PBEsol predicts that Mg2Si (Fm-3m, no. 225) has a Wulff-shape surface energy Σγ_hkl A_hkl/ΣA_hkl of 0.664 J m-2, a fraction of the Wulff shape covered by the predominant {hkl} family of 100 %, a particle flatness (Wulff model) of 1, an elongation of the Wulff shape of 1, a sphericity Ψ of the equilibrium particle shape of 0.85 and a formation energy at a particle size of 5 nm of -0.032 eV atom⁻¹.
r2SCAN predicts that BaGd2Se6 (Immm, no. 71) has a Wulff-shape surface energy Σγ_hkl A_hkl/ΣA_hkl of 0.43 J m-2, a fraction of the Wulff shape covered by the predominant {hkl} family of 25 %, a particle flatness (Wulff model) of 1.09, an elongation of the Wulff shape of 1.23, a sphericity Ψ of the equilibrium particle shape of 0.918 and a formation energy at a particle size of 5 nm of -1.624 eV atom⁻¹.
r2SCAN gives chalcopyrite GaLiTe2 (face: (2 1 1)) a Wulff-shape surface energy Σγ_hkl A_hkl/ΣA_hkl of 0.35 J m-2, a fraction of the Wulff shape covered by the predominant {hkl} family of 47 %, a particle flatness (Wulff model) of 1, an elongation of the Wulff shape of 1.09, a sphericity Ψ of the equilibrium particle shape of 0.93 and a formation energy at a particle size of 5 nm of -0.660 eV atom⁻¹.
r2SCAN predicts that Ca3MoO6 (P2_1/c, no. 14) has a Wulff-shape surface energy Σγ_hkl A_hkl/ΣA_hkl of 1.05 J m-2, a fraction of the Wulff shape covered by the predominant {hkl} family of 23 %, a particle flatness (Wulff model) of 1.03, an elongation of the Wulff shape of 1.01, a sphericity Ψ of the equilibrium particle shape of 0.945 and a formation energy at a particle size of 5 nm of -2.839 eV atom⁻¹.
PBEsol gives Zr5Sn3O (P63/mcm) a Wulff-shape surface energy Σγ_hkl A_hkl/ΣA_hkl of 1.629 J m-2, a fraction of the Wulff shape covered by the predominant {hkl} family of 37 %, a particle flatness (Wulff model) of 1.15, an elongation of the Wulff shape of 1, a sphericity Ψ of the equilibrium particle shape of 0.97 and a formation energy at a particle size of 5 nm of -0.898 eV atom⁻¹.
r2SCAN predicts that Mg2NSc2 (P-3m1, no. 164) has a Wulff-shape surface energy Σγ_hkl A_hkl/ΣA_hkl of 0.97 J m-2, a fraction of the Wulff shape covered by the predominant {hkl} family of 35 %, a particle flatness (Wulff model) of 1.259, an elongation of the Wulff shape of 1 and a formation energy at a particle size of 5 nm of -0.711 eV atom⁻¹.
r2SCAN+rVV10 predicts that BIrMg (Pnma, no. 62) has a Wulff-shape surface energy Σγ_hkl A_hkl/ΣA_hkl of 1.677 J m-2, a fraction of the Wulff shape covered by the predominant {hkl} family of 29 %, a particle flatness (Wulff model) of 1.14, an elongation of the Wulff shape of 1.04, a sphericity Ψ of the equilibrium particle shape of 0.96 and a formation energy at a particle size of 5 nm of -0.215 eV atom⁻¹.
r2SCAN predicts that Y4C5 (P2/m) (face: (0 1 2)) has a Wulff-shape surface energy Σγ_hkl A_hkl/ΣA_hkl of 1.21 J m-2, a fraction of the Wulff shape covered by the predominant {hkl} family of 43 %, a particle flatness (Wulff model) of 1.33, an elongation of the Wulff shape of 1.14, a sphericity Ψ of the equilibrium particle shape of 0.90 and a formation energy at a particle size of 5 nm of -0.310 eV atom⁻¹.